r2SCAN+rVV10 with HSE06 band edges predicts that MgF2 (101) [P42/mnm]/GeS (100) [Pnma] has a valence offset (film less substrate) of -5.55 eV and a conduction offset (film less substrate) of 2.39 eV. r2SCAN+rVV10 with HSE06 band edges gives InP (110) [F-43m]/TlBiS2 (10-14) [R-3m], lattice match 2 a valence offset (film less substrate) of -0.303 eV and a conduction offset (film less substrate) of 0.682 eV. r2SCAN+rVV10 with HSE06 band edges gives P42/mnm ZnF2(100) on C2/c LuNbO4(110) a valence offset (film less substrate) of -2.46 eV and a conduction offset (film less substrate) of -1.51 eV. r2SCAN+rVV10 with HSE06 band edges predicts that LaOBr (001) [P4/nmm]/InSe (0001) [R3m] has a valence offset (film less substrate) of -1.98 eV and a conduction offset (film less substrate) of 1.92 eV. r2SCAN+rVV10 with HSE06 band edges gives GeO2 (100) [P42/mnm]/BaS (100) [Fm-3m] a valence offset (film less substrate) of -2.94 eV and a conduction offset (film less substrate) of -2.25 eV. r2SCAN+rVV10 with HSE06 band edges predicts that F-43m GaP(100) on C2221 Y3TaO7(010), fit 2 has a valence offset (film less substrate) of 2.31 eV and a conduction offset (film less substrate) of -0.545 eV. r2SCAN+rVV10 with HSE06 band edges predicts that Ag2BaSnSe4 (010) [I222]/CaMg2Sb2 (10-11) [P-3m1] has a valence offset (film less substrate) of -0.980 eV and a conduction offset (film less substrate) of -1.28 eV. r2SCAN+rVV10 with HSE06 band edges predicts that Fm-3m KCl(100) on Fd-3m Gd2Ti2O7(100) (remark: 4f levels left out) has a valence offset (film less substrate) of -0.705 eV and a conduction offset (film less substrate) of 1.40 eV. r2SCAN+rVV10 with HSE06 band edges predicts that Fm-3m LiI(100) on Pnnm FeAs2(101) has a valence offset (film less substrate) of -1.86 eV and a conduction offset (film less substrate) of 1.78 eV. r2SCAN+rVV10 with HSE06 band edges gives Pm-3m KMgF3(100) on Fm-3m CaS(100) a valence offset (film less substrate) of -4.34 eV and a conduction offset (film less substrate) of 2.06 eV. r2SCAN+rVV10 with HSE06 band edges predicts that KBiS2 (10-14) [R-3m]/Zn2SnO4 (100) [Imma] [spinel (110)] has a valence offset (film less substrate) of 2.06 eV and a conduction offset (film less substrate) of 0.941 eV. r2SCAN+rVV10 with HSE06 band edges gives PbSe (110) [Fm-3m]/LaYO3 (001) [Pnma] a valence offset (film less substrate) of 1.90 eV and a conduction offset (film less substrate) of -4.14 eV. r2SCAN+rVV10 with HSE06 band edges gives KCl (100) [Fm-3m]/OsAl2 (001) [I4/mmm] a valence offset (film less substrate) of -4.91 eV and a conduction offset (film less substrate) of 0.652 eV. r2SCAN+rVV10 with HSE06 band edges predicts that MgWO4 (11-1) [P2/c]/ZrO2 (11-1) [P21/c] has a valence offset (film less substrate) of -0.880 eV and a conduction offset (film less substrate) of -1.27 eV. r2SCAN+rVV10 with HSE06 band edges predicts that LaInO3 (100) [Pnma]/BaSnO3 (110) [Pm-3m] has a valence offset (film less substrate) of 0.429 eV and a conduction offset (film less substrate) of 2.19 eV. Experiment gives the interface of BaSnO3 with LaInO3 (perovskite) a conduction band offset of 1.6 eV (in size, approximate). r2SCAN+rVV10 with HSE06 band edges predicts that SrF2 (110) [Fm-3m]/CoF2 (100) [P42/mnm] has a valence offset (film less substrate) of -2.18 eV and a conduction offset (film less substrate) of 1.92 eV.